1. IrY2Ge6 [Cmce]: r2SCAN volume 19.8 Å^3/atom